First-principles data

When orthorhombic B4HfSc in Pmma, orthorhombic is calculated with r²SCAN, the mean atomic volume is 9.9 Å3/atom.
When tetragonal Be7O8Zn in P-42m, tetragonal is calculated with r²SCAN, the magnetic moment per atom is 0.00 Bohr magnetons per atom.
When monoclinic actinium oxide in C2/m, monoclinic (temperature: 300) is calculated with Boltzmann equation in the hybrid HSE06, the average κL at 300 K (HSE06, BTE) is 1.32 W m⁻¹ K⁻¹, the lowest directional lattice thermal conductivity at 300 K from the Boltzmann transport equation with HSE06 is 1.07 W m⁻¹ K⁻¹, the lattice thermal conductivity anisotropy ratio κ_max/κ_min at 300 K (BTE, HSE06) is 1.47, the average phonon linewidth as a percentage of frequency at 300 K from a BTE calculation at the HSE06 level is 6.82 % and the off-diagonal share of the lattice thermal conductivity at 300 K in an HSE06 BTE calculation is 33.00 %.
When rhombohedral Sb2SnTe4 in R-3m, rhombohedral (temperature: 600, bands: hse06, carriers: holes, doping: 19) is calculated with strained cells' stresses (r2SCAN+rVV10), the longitudinal modulus used as AMSET input is 63 GPa.
We ran Boltzmann equation in PET-MAD, on a structure that the potential relaxed and DFT didn't on La2GaAlO6 in R-3 (temperature: 300) and found that its wave-like tunneling fraction of κL at 300 K from the Boltzmann transport equation with a machine learning potential is 10.76 %, its four-phonon scattering fraction for heat-carrying phonons at 300 K (BTE, MLIP) is 8.0 %, its phonon mean free path at which the normalized cumulative κL reaches 0.5 (BTE with an MLFF, T = 300 K) is 5.8 nm, its a-axis lattice thermal conductivity at 300 K (BTE, machine-learned potential) is 4.59 W m⁻¹ K⁻¹, its lattice thermal conductivity along the b axis at 300 K from the Boltzmann transport equation with a machine-learning potential is 4.59 W m⁻¹ K⁻¹ and its lattice thermal conductivity κL in the c direction at 300 K from the phonon BTE with a machine learning interatomic potential is 5.59 W m⁻¹ K⁻¹.
When tetragonal GaLiO4Zn2 in I-42m, tetragonal (temperature: 300, grain: 20) is calculated with r²SCAN, the phonon thermal conductivity κph in the direction where it is highest, from the Boltzmann equation with r2SCAN at 300 K is 28.56 W m⁻¹ K⁻¹, the κL (avg., isotopically pure, 300 K, r2SCAN-BTE) is 25.84 W m⁻¹ K⁻¹, the τ_4ph⁻¹/τ_tot⁻¹ for heat-carrying modes (r2SCAN-BTE, T = 300 K) is 7.0 %, the mean free path above which phonons carry half of the heat at 300 K (Boltzmann transport, r²SCAN) is 104.8 nm, the phononic thermal conductivity κph parallel to the crystallographic a axis at 300 K from the BTE at the r2SCAN level is 22.24 W m⁻¹ K⁻¹ and the r2SCAN lattice thermal conductivity κL in the b direction at 300 K from the phonon Boltzmann equation is 22.24 W m⁻¹ K⁻¹.
We ran r²SCAN on chalcopyrite silver gallium telluride and found that its magnetic moment per atom is 0.00 Bohr magnetons per atom.
When rhombohedral GaSe3Y in R3m, rhombohedral is calculated with r2SCAN+rVV10, the magnetic moment per atom is 0.00 Bohr magnetons per atom.